DFT results

monoclinic Hf3Cu4Sn4 (20-1) surface (C2/m, monoclinic); DFT (r2SCAN) (remark: on (20−1), nearest to Hf); r2SCAN energy of NH3 fragments coadsorbed on neighboring sites -1.58 eV